Within r²SCAN, La₂RuCu (space group Amm2) is found to have a number of 3d electrons per copper atom in filled states of 9.7 and a normalized first moment of the occupied Cu 3d projected density of states about EF of -3.38 eV.
Within r2SCAN+rVV10, CaLa4Te5 (space group I4/m) is found to have a number of 5d electrons per lanthanum atom in filled states of 2.2, a number of 4f electrons per lanthanum atom in filled states of 0.2, a normalized first moment of the occupied La 4f projected density of states about EF of -2.09 eV, a number of 5s electrons per tellurium atom in filled states of 1.6, a normalized first moment of the occupied Te 5s projected density of states about EF of -12.26 eV and a number of 5p electrons per tellurium atom in filled states of 4.5.
Within r²SCAN, MgNi4Al3 (space group P4/mmm) is found to have a number of 3d electrons per nickel atom in filled states of 9.0, a normalized first moment of the occupied Ni 3d projected density of states about EF of -2.23 eV, a number of 3p electrons per aluminum atom in filled states of 2.5 and a normalized first moment of the occupied Al 3p projected density of states about EF of -4.44 eV.
Rh₂Bi₃ (space group P6₃/mmc) was studied in r²SCAN, where its number of 4d electrons per rhodium atom in filled states equals 8.5, its normalized first moment of the occupied Rh 4d projected density of states about EF equals -2.29 eV, its number of 6s electrons per bismuth atom in filled states equals 1.8, its normalized first moment of the occupied Bi 6s projected density of states about EF equals -11.19 eV, its number of 6p electrons per bismuth atom in filled states equals 3.0 and its normalized first moment of the occupied Bi 6p projected density of states about EF equals -3.48 eV.
CePd₂Si₂ (space group I4/mmm) was studied in r²SCAN, where its number of 5d electrons per cerium atom in filled states equals 2.3, its normalized first moment of the occupied Ce 5d projected density of states about EF equals -2.59 eV, its number of 4f electrons per cerium atom in filled states equals 1.1, its normalized first moment of the occupied Ce 4f projected density of states about EF equals -0.40 eV, its number of 4d electrons per palladium atom in filled states equals 9.2 and its normalized first moment of the occupied Pd 4d projected density of states about EF equals -3.73 eV.
NaAuSe₂ (space group P2₁/c) was studied in r²SCAN, where its number of 5d electrons per gold atom in filled states equals 9.2, its DOS-weighted average of E − E_VBM over occupied Au 5d states equals -4.12 eV, its number of 4p electrons per selenium atom in filled states equals 4.7 and its DOS-weighted average of E − E_VBM over occupied Se 4p states equals -2.07 eV.
CsAcNb₂O₇ (space group P4/mmm) was studied in r²SCAN, where its number of 4d electrons per niobium atom in filled states equals 2.5, its DOS-weighted average of E − E_VBM over occupied Nb 4d states equals -3.71 eV, its number of 2p electrons per oxygen atom in filled states equals 4.8 and its DOS-weighted average of E − E_VBM over occupied O 2p states equals -2.28 eV.
Within r²SCAN, Ni₂Pd₃Pt₃ (space group Immm) is found to have a number of 3d electrons per nickel atom in filled states of 8.6, a normalized first moment of the occupied Ni 3d projected density of states about EF of -2.24 eV, a number of 4d electrons per palladium atom in filled states of 9.3, a normalized first moment of the occupied Pd 4d projected density of states about EF of -2.99 eV, a number of 5d electrons per platinum atom in filled states of 9.0 and a normalized first moment of the occupied Pt 5d projected density of states about EF of -3.17 eV.
Within r²SCAN, Na₄Hf₂Ge₃O₁₂ (space group R3̄c) is found to have a number of 5d electrons per hafnium atom in filled states of 1.7, a DOS-weighted average of E − E_VBM over occupied Hf 5d states of -2.97 eV, a number of 4s electrons per germanium atom in filled states of 0.5, a DOS-weighted average of E − E_VBM over occupied Ge 4s states of -6.64 eV, a number of 4p electrons per germanium atom in filled states of 1.0 and a DOS-weighted average of E − E_VBM over occupied Ge 4p states of -3.64 eV.
C₆H₁₆Cl₂CuN₈O₂S₂ (space group P2₁/c) was studied in r2SCAN+rVV10, where its number of 3d electrons per copper atom in filled states equals 9.4, its DOS-weighted average of E − E_VBM over occupied Cu 3d states equals -2.26 eV, its number of 2p electrons per carbon atom in filled states equals 2.5, its DOS-weighted average of E − E_VBM over occupied C 2p states equals -5.76 eV, its number of 2p electrons per oxygen atom in filled states equals 5.0 and its DOS-weighted average of E − E_VBM over occupied O 2p states equals -4.43 eV.
YCuSn (space group P63/mmc) was studied in r²SCAN, where its number of 4d electrons per yttrium atom in filled states equals 2.1, its normalized first moment of the occupied Y 4d projected density of states about EF equals -2.43 eV, its number of 3d electrons per copper atom in filled states equals 9.7, its normalized first moment of the occupied Cu 3d projected density of states about EF equals -3.26 eV, its number of 5s electrons per tin atom in filled states equals 1.4 and its normalized first moment of the occupied Sn 5s projected density of states about EF equals -8.02 eV.
Fr₂SiSb₂ (space group Ibam) was studied in r2SCAN+rVV10, where its number of 3p electrons per silicon atom in filled states equals 2.7, its number of 5s electrons per antimony atom in filled states equals 1.7, its DOS-weighted average of E − E_VBM over occupied Sb 5s states equals -8.70 eV, its number of 5p electrons per antimony atom in filled states equals 3.9 and its DOS-weighted average of E − E_VBM over occupied Sb 5p states equals -1.94 eV.
Within r²SCAN, Zr₃Ni₅ (space group Cmcm) is found to have a number of 4d electrons per zirconium atom in filled states of 3.1, a normalized first moment of the occupied Zr 4d projected density of states about EF of -2.51 eV, a number of 3d electrons per nickel atom in filled states of 8.8 and a normalized first moment of the occupied Ni 3d projected density of states about EF of -2.28 eV.
Ca₂PtPuO₆ (space group C2/m) was studied in r2SCAN+U, where its number of 5d electrons per platinum atom in filled states equals 8.2, its DOS-weighted average of E − E_VBM over occupied Pt 5d states equals -2.36 eV, its number of 6d electrons per plutonium atom in filled states equals 1.6, its DOS-weighted average of E − E_VBM over occupied Pu 6d states equals -4.76 eV, its number of 5f electrons per plutonium atom in filled states equals 4.8 and its DOS-weighted average of E − E_VBM over occupied Pu 5f states equals -2.50 eV.
C₁₁H₉NO₄ (space group P1̄) was studied in r2SCAN+rVV10, where its number of 2p electrons per nitrogen atom in filled states equals 3.6 and its DOS-weighted average of E − E_VBM over occupied N 2p states equals -6.53 eV.
K₂NaCo(CN)₆ (space group P2₁/c) was studied in r²SCAN, where its number of 3p electrons per potassium atom in filled states equals 6.0, its DOS-weighted average of E − E_VBM over occupied K 3p states equals -11.26 eV, its number of 3d electrons per cobalt atom in filled states equals 7.6, its DOS-weighted average of E − E_VBM over occupied Co 3d states equals -1.56 eV, its number of 2p electrons per carbon atom in filled states equals 2.5 and its DOS-weighted average of E − E_VBM over occupied C 2p states equals -2.76 eV.
Within r²SCAN, Sc₂GaAlC (space group P4/mmm) is found to have a number of 3p electrons per aluminum atom in filled states of 1.9, a number of 2p electrons per carbon atom in filled states of 3.7 and a normalized first moment of the occupied C 2p projected density of states about EF of -3.67 eV.
Within r2SCAN+rVV10, Mg₅Bi₂ (space group C2/c) is found to have a number of 6s electrons per bismuth atom in filled states of 1.9, a normalized first moment of the occupied Bi 6s projected density of states about EF of -11.40 eV, a number of 6p electrons per bismuth atom in filled states of 4.5 and a normalized first moment of the occupied Bi 6p projected density of states about EF of -3.08 eV.
C₁₆H₁₂N₂O (space group P1) was studied in r2SCAN+rVV10, where its number of 2p electrons per nitrogen atom in filled states equals 3.5 and its DOS-weighted average of E − E_VBM over occupied N 2p states equals -3.18 eV.
Sc₄Pd₂AuIn (space group R3̄m) was studied in r²SCAN, where its number of 3d electrons per scandium atom in filled states equals 1.8, its normalized first moment of the occupied Sc 3d projected density of states about EF equals -2.16 eV, its number of 4d electrons per palladium atom in filled states equals 9.3, its normalized first moment of the occupied Pd 4d projected density of states about EF equals -3.40 eV, its number of 5d electrons per gold atom in filled states equals 9.6 and its normalized first moment of the occupied Au 5d projected density of states about EF equals -5.53 eV.
Ni₄InSb (space group Cmcm) was studied in r²SCAN, where its number of 3d electrons per nickel atom in filled states equals 8.9, its normalized first moment of the occupied Ni 3d projected density of states about EF equals -1.85 eV, its number of 5s electrons per indium atom in filled states equals 1.3, its normalized first moment of the occupied In 5s projected density of states about EF equals -5.69 eV, its number of 5p electrons per indium atom in filled states equals 2.2 and its normalized first moment of the occupied In 5p projected density of states about EF equals -3.41 eV.
Within r²SCAN, Sr₂AgIn (space group Fm3̄m) is found to have a number of 4d electrons per silver atom in filled states of 9.9, a normalized first moment of the occupied Ag 4d projected density of states about EF of -4.46 eV, a number of 5s electrons per indium atom in filled states of 1.6, a normalized first moment of the occupied In 5s projected density of states about EF of -5.16 eV, a number of 5p electrons per indium atom in filled states of 3.2 and a normalized first moment of the occupied In 5p projected density of states about EF of -0.91 eV.
Y₂Al₃Sn₄ (space group Cmce) was studied in r²SCAN, where its number of 5p electrons per tin atom in filled states equals 2.8 and its normalized first moment of the occupied Sn 5p projected density of states about EF equals -3.32 eV.
Sr₃Mn₂NbO₉ (space group P3̄m1) was studied in r2SCAN+U, where its number of 3d electrons per manganese atom in filled states equals 4.8, its DOS-weighted average of E − E_VBM over occupied Mn 3d states equals -4.60 eV, its number of 4d electrons per niobium atom in filled states equals 2.6, its DOS-weighted average of E − E_VBM over occupied Nb 4d states equals -5.18 eV, its number of 2p electrons per oxygen atom in filled states equals 5.1 and its DOS-weighted average of E − E_VBM over occupied O 2p states equals -3.52 eV.
Within r²SCAN, Ca₂Rh₄SnSb₃ (space group P4̄m2) is found to have a number of 5s electrons per antimony atom in filled states of 1.6, a normalized first moment of the occupied Sb 5s projected density of states about EF of -10.29 eV, a number of 5p electrons per antimony atom in filled states of 3.5 and a normalized first moment of the occupied Sb 5p projected density of states about EF of -3.90 eV.
Within r²SCAN, ScGaMoO₆ (space group P4₂nm) is found to have a number of 3d electrons per scandium atom in filled states of 1.1, a DOS-weighted average of E − E_VBM over occupied Sc 3d states of -3.08 eV, a number of 4s electrons per gallium atom in filled states of 0.5, a DOS-weighted average of E − E_VBM over occupied Ga 4s states of -6.24 eV, a number of 4p electrons per gallium atom in filled states of 0.7 and a DOS-weighted average of E − E_VBM over occupied Ga 4p states of -4.31 eV.
Within r²SCAN, Y₂Sc₂Ge₂C (space group I4/mmm) is found to have a number of 2p electrons per carbon atom in filled states of 3.4 and a normalized first moment of the occupied C 2p projected density of states about EF of -2.72 eV.
Within r²SCAN, In₃Sn₂ (space group Immm) is found to have a number of 5s electrons per indium atom in filled states of 1.4, a normalized first moment of the occupied In 5s projected density of states about EF of -4.48 eV, a number of 5p electrons per indium atom in filled states of 1.7, a normalized first moment of the occupied In 5p projected density of states about EF of -3.85 eV, a number of 5s electrons per tin atom in filled states of 1.6 and a normalized first moment of the occupied Sn 5s projected density of states about EF of -6.47 eV.
Ni₈GaGe₂ (space group C2/m) was studied in r²SCAN, where its number of 3d electrons per nickel atom in filled states equals 8.9, its normalized first moment of the occupied Ni 3d projected density of states about EF equals -1.93 eV, its number of 4s electrons per gallium atom in filled states equals 1.3, its normalized first moment of the occupied Ga 4s projected density of states about EF equals -7.74 eV, its number of 4p electrons per gallium atom in filled states equals 2.6 and its normalized first moment of the occupied Ga 4p projected density of states about EF equals -4.12 eV.
Within r²SCAN, Hf₂ZrFeCu₂Al₃ (space group Amm2) is found to have a number of 5d electrons per hafnium atom in filled states of 3.1, a normalized first moment of the occupied Hf 5d projected density of states about EF of -2.04 eV, a number of 4d electrons per zirconium atom in filled states of 3.1, a normalized first moment of the occupied Zr 4d projected density of states about EF of -1.88 eV, a number of 3d electrons per iron atom in filled states of 6.9 and a normalized first moment of the occupied Fe 3d projected density of states about EF of -1.77 eV.
Within r²SCAN, Al2O3 (space group Pna21) is found to have a number of 3p electrons per aluminum atom in filled states of 0.7, a DOS-weighted average of E − E_VBM over occupied Al 3p states of -4.03 eV, a number of 2p electrons per oxygen atom in filled states of 5.2 and a DOS-weighted average of E − E_VBM over occupied O 2p states of -2.91 eV.
Within r2SCAN+U, NaTl₂Cr₃F₁₂ (space group C2/m) is found to have a number of 6s electrons per thallium atom in filled states of 1.9, a DOS-weighted average of E − E_VBM over occupied Tl 6s states of -2.19 eV, a number of 6p electrons per thallium atom in filled states of 0.4, a DOS-weighted average of E − E_VBM over occupied Tl 6p states of -3.02 eV, a number of 3d electrons per chromium atom in filled states of 3.9 and a DOS-weighted average of E − E_VBM over occupied Cr 3d states of -2.21 eV.